- Mg3MnN3 (Cmcm), P substituting for N (6-fold site), 1 in 12: MVS (remark: doubtful) net spin magnetic moment per cell 0.500 μB, largest atomic spin magnetic moment 2.358 μB
- Hf15B3C2N10 (C2/m), close pair: PBEsol near-Fermi-level density of states (DOS, window half-width ≈ 0.4 eV) 0.225 states/eV per atom, energy of the pair relative to the two isolated defects 0.058 eV
- Zr₃Ni(100) (Cmcm), 8.0 Å slab: HSEsol E_vac − EF 3.32 eV
- La₃YLu₄O₁₂ (Pm): HSEsol (remark: doubtful: it includes the strain energy of another functional's geometry) alloy formation enthalpy from the Pnma parent compounds LaLuO₃ and YLuO₃ 5.590 meV/atom
- Cu₂MoCl₆ (R3̄): LDA near-Fermi-level density of states (DOS, window half-width ≈ 0.2 eV) 0.477 states/eV per atom, spin polarization ratio near the Fermi energy 99.98 %, largest atomic spin magnetic moment 1.635 μB
- Nb₂PdSi₂(100) (P4/mbm), 12.8 Å slab: r2SCAN E_surf 2.46 J/m^2
- NaAlH₄(101) (I4₁/a), 9.0 Å slab: PBEsol ionization energy 5.39 eV
- Al₆Ge₅ (R3̄c), tin-on-aluminum substitution, 1 of 24 replaced: vdW-DF2 theoretical maximum bandgap in the neighbourhood of the Fermi energy 0.354 eV, theoretical E_LUMO − E_HOMO 0.000 eV
- CaCdZnNAs (P2₁/m): r2SCAN (remark: doubtful: the cell and its end members may not have kept one structure) alloy formation enthalpy from the P21/m parent compounds Ca₂ZnNAs and Cd₂ZnNAs -57.45 meV/atom
- Mg₂₄CSe₂₃ (R3): r2SCAN0 (remark: doubtful) theoretical maximum bandgap in the neighbourhood of the Fermi energy 1.470 eV
- Pt₃Sb₂ (Ibam): rev-vdW-DF2 (remark: doubtful: it includes the strain energy of another functional's geometry) enthalpy of formation -0.17 eV/atom
- Ba₆PtAs₂ (P1̄), cobalt-on-platinum substitution, 1 of 4 replaced: PBEsol near-Fermi-level density of states (DOS, window half-width ≈ 0.4 eV) 0.759 states/eV per atom